Calculated properties

| compound | system | method | remark | Ru 3d5/2 core-level binding energy relative to E_F (calibrated against one experimental peak) [eV] | ruthenium 3d5/2 core-electron binding energy shift (ΔCEBE) from the same level in the substrate [eV] |
|---|---|---|---|---|---|
| pristine Ru(0001) | surface Ru atom (bonded to H and 9 Ru, and to C of the adsorbate; level with the adsorbate-free surface's top heavy atom; one of 2 alike) beside intact adsorbed Pt(MeCp)Me3, coverage 0.99 per nm² | PBEsol ΔSCF on r2SCAN+rVV10 geometries | its lab check passed, but had no case like this; partly dissociated, with a bond stretched by over 18%; at best metastable, as a reacted form is lower | 279.76 | -0.24 |